First-principles data

We ran DFT (r2SCAN) on TaScC₂ (R-3m) and found that its phonon-limited resistivity at 300 K is 18.1 μΩ cm.
When MoNbS₄ (Pm) is calculated with rev-vdW-DF2, the density is 4.79 g/cm³, the energy above competing phases is 8 meV/atom and the states at Fermi level is 0.46 per eV per atom.
When Sn₂Rb₂O₃ (R-3m) is calculated with a calculation of effective masses (r2SCAN on HSE06's structure, without spin-orbit coupling), the hole mass in the lightest direction is 0.25 mₑ, the hole mass in the heaviest direction is 0.37 mₑ, the holes' distance to the next band at their edge is 2.34 eV, the electrons' least distance to the next band, among the states near their edge is 0.00 eV, the holes' least distance to the next band, among the states near their edge is 2.24 eV and the distance from the electrons' edge to the other spin's is 0.00 eV.
We ran PBEsol, harmonic on Pd₂CaGe₂ (I4/mmm) (element: Ge) and found that its lowest optical phonon at Γ (negative if imaginary) by PBEsol is 72 cm⁻¹, its highest phonon at Γ without the LO shift by PBEsol is 235 cm⁻¹, its lowest phonon among the waves that double the cell (negative if imaginary) by PBEsol is 42 cm⁻¹, its most imaginary phonon (negative, or 0 if there is none) by PBEsol is 0 cm⁻¹, its top of the phonon spectrum by PBEsol is 239 cm⁻¹ and its mean phonon frequency by PBEsol is 143 cm⁻¹.
When Ta₂HgSr₃O₉ (P-3m1) is calculated with DFT (r2SCAN), the theoretical band gap is 3.33 eV.
When AlZrSi (Cmcm) is calculated with anisotropic Eliashberg theory in r2SCAN, the superconducting temperature by anisotropic Eliashberg theory in r2SCAN is 0.9 K.
We ran hybrid DFT (HSE06) on InCuCaP₂ (P3m1) and found that its theoretical band gap is 0.65 eV.
We ran derived from perturbation theory for the dielectric response (r2SCAN) on PdGeS₃ (C2/m) and found that its largest principal refractive index is 3.05 and its mean Born charge of Pd is 0.78 e.
When PtK₂H₅ (P4/mmm) is calculated with r2SCAN+rVV10, the density is 3.78 g/cm³, the energy above competing phases is 45 meV/atom, the cohesive energy is 2.89 eV/atom and the states at Fermi level is 0.10 per eV per atom.
When BePd₃Sc (Pm-3m) is calculated with DFT (r2SCAN), the net moment is 0.00 μB/atom.
When LuLiCs₂Br₆ (Fm-3m) is calculated with r2SCAN+rVV10, the volume is 32.2 Å³/atom.
When GaPd₃ (Pm-3m) (wavelength: 633, thickness: 10) is calculated with DFT (r2SCAN), the mean absorption of a small sphere in water from 700 to 1350 nm is 5.0 μm² per μm³ and the mean ε2 of the transitions between bands from 800 to 2500 nm is 25.2.
We ran DFT (r2SCAN) on scheelite-type TcCsO₄ (I4₁/a) and found that its volume is 21.3 Å³/atom.
When InOBr (Pmmn) is calculated with r2SCAN, of the electrons alone, at long wavelengths, the birefringence is 0.205 and the refractive index is 1.962.
When ZnMgLi₂Sb₂ (I-42d) is calculated with rev-vdW-DF2, the density is 4.18 g/cm³ and the energy above competing phases is 16 meV/atom.
We ran rev-vdW-DF2 on InOCl2 (C2/m) and found that its density is 3.01 g/cm³.
When CoLi₂O₃ (Fddd) is calculated with a learned potential, quasi-harmonic to first order, on a structure that the potential relaxed and DFT didn't, the mean linear thermal expansion at 300 K by a learned potential is 14.1 10⁻⁶/K, the mean linear thermal expansion from 300 to 1000 K by a learned potential is 17.3 10⁻⁶/K, the mean Grüneisen parameter at 300 K by a learned potential is 1.39, the thermal pressure coefficient at 300 K by a learned potential is 5.24 MPa/K, the thermal expansion along a at 300 K by a learned potential is 12.2 10⁻⁶/K and the thermal expansion along b at 300 K by a learned potential is 17.1 10⁻⁶/K.
We ran DFT (r2SCAN) on Sn₃RbSbTe₅ (Cm) and found that its density is 5.50 g/cm³, its energy above competing phases is 54 meV/atom and its cohesive energy is 2.80 eV/atom.
We ran a calculation of effective masses (r2SCAN on HSE06's structure, without spin-orbit coupling) on CuBaSbSe₃ (Cc) and found that its mean hole mass is 0.39 mₑ, its density-of-states mass of the electrons is 1.37 mₑ, its electron mass in the lightest direction is 0.11 mₑ, its electron mass in the heaviest direction is 4.16 mₑ, its electrons' distance to the next band at their edge is 0.25 eV and its density-of-states mass of the holes is 0.66 mₑ.
When FeYSi (P4/nmm) is calculated with DFT (PBE), the energy of formation is -0.65 eV/atom.
We ran r2SCAN, of the electrons alone, at long wavelengths on BaK₂Br₄ (I-42d) and found that its birefringence is 0.011 and its refractive index is 1.729.
We ran DFT (r2SCAN) on Pb2ZrTiO6 (I4mm) and found that its net moment is 0.00 μB/atom.
We ran DFT (r2SCAN) on Cu₄₂Ba₅P₁₀ (Pmm2) and found that its net moment is 0.00 μB/atom.
When Cd₃Hg₂AuYb₃ (P-62m) is calculated with DFT (r2SCAN), the energy of formation is -0.54 eV/atom.
We ran PBEsol, at 300 K with vibrations on Sn₂Zr₅Sc (I4/mmm) and found that its volume at 300 K with vibrations by PBEsol is 21.63 Å³ per atom.
When NaLa5Ti5O18 (R3) is calculated with DD-RSH-CAM with spin-orbit coupling, the theoretical excess of the least direct gap over the band gap by DD-RSH-CAM is 0.06 eV.
When HgRbI₃ (Ama2) is calculated with r2SCAN+rVV10, the density is 4.89 g/cm³, the energy above competing phases is 48 meV/atom and the cohesive energy is 2.04 eV/atom.
When Cs₂GeI₃Cl (Cmc2₁) is calculated with r2SCAN+rVV10, the net moment is 0.00 μB/atom.
When ReRbO₄ (I4₁/amd) is calculated with DFT (r2SCAN), the energy of formation is -2.02 eV/atom. Experimentally, ReRbO4 (I41/a) has a formation enthalpy of -256.9 kcal/mol (298 K).
When SrRh2Sb2 (I4/mmm) is calculated with DFT (PBEsol), the energy of formation is -0.65 eV/atom.
We ran r2SCAN+rVV10 with independent particles and HSE06's gap, where absorption reaches 1 per μm on NiBaO₂ (Cmcm) and found that its photon energy at which absorption reaches 1 per μm is 2.83 eV.
When Pd₂MgCa (Fm-3m) is calculated with DFT (PBEsol), the volume is 18.2 Å³/atom.